Simulation summary

Within DFT-HSE06, RhIrTi2Sb2 (#115) (remark: doubtful: it includes the strain energy of another functional's geometry) is found to have a mixing enthalpy with respect to F-43m TiRhSb and F-43m TiIrSb of 0.122 meV atom⁻¹.